Computed values

According to rVV10, CClN [R3m] has a C13 of 1.58 GPa, a C33 of 78.36 GPa, a C44 of 2.24 GPa and a ν (Hill average) of 0.297.

According to r2SCAN, InAg₂Rh₃ [P4/mmm] has a C13 of 148.7 GPa, a C33 of 174.3 GPa, a C44 of 101.6 GPa, a highest spin moment of any atom of 1.065 μB and a ν (Hill average) of 0.364.

At the r2SCAN level, Rb2CdSnTe4 [I-42m] shows a C13 of 7.92 GPa, a C33 of 47.76 GPa, a C44 of 8.89 GPa, a ν (Hill average) of 0.253, a longitudinal acoustic velocity (polycrystalline average) of 2.474 km s⁻¹ and a transverse elastic wave velocity in the polycrystal of 1.423 km s⁻¹.

According to r2SCAN, AlPtV [P6₃/mmc] (on the lattice of MnPtAl) has a C13 of 88.92 GPa, a C33 of 225.1 GPa, a C44 of 4.95 GPa, a highest spin moment of any atom of 1.979 μB and a ν (Hill average) of 0.411.

According to PBEsol, BiCa₂I [R-3m] (on the lattice of Sr2BiI) has a C13 of 5.32 GPa, a C33 of 23.04 GPa, a C44 of 4.59 GPa, a ν (Hill average) of 0.291, a longitudinal acoustic velocity (polycrystalline average) of 2.298 km s⁻¹ and a transverse elastic wave velocity in the polycrystal of 1.248 km s⁻¹.

According to r2SCAN+rVV10, MoWVSe₆ [P3m1] (on the lattice of NbWMoSe6) has a C13 of 12.03 GPa, a C33 of 38.74 GPa, a C44 of 14.19 GPa, a highest spin moment of any atom of 1.137 μB and a ν (Hill average) of 0.217.

At the rVV10 level, ZnNi₂Ti [P4/mmm] shows a C13 of 122.4 GPa, a C33 of 176.6 GPa, a C44 of 66.47 GPa, a ν (Hill average) of 0.355, a longitudinal acoustic velocity (polycrystalline average) of 5.309 km s⁻¹ and a transverse elastic wave velocity in the polycrystal of 2.517 km s⁻¹.

At the PBEsol level, Au2CuSn [P4/mmm] shows a C13 of 117.3 GPa, a C33 of 158.1 GPa, a C44 of 17.44 GPa, a ν (Hill average) of 0.433, a longitudinal acoustic velocity (polycrystalline average) of 3.314 km s⁻¹ and a transverse elastic wave velocity in the polycrystal of 1.142 km s⁻¹.